Simulation summary

- regular silicon-silicon bond near the interface of SiO2 on Si0.5Ge0.5(001) biaxially strained to match silicon, 1.6 Å into the Si0.5Ge0.5 from interface 1, at a site bonded to 1 Ge + 1 O + 2 Si: HSE (remark: one site in one model) shortest distance across the site, Si-Si (charge state 0) 2.33 Å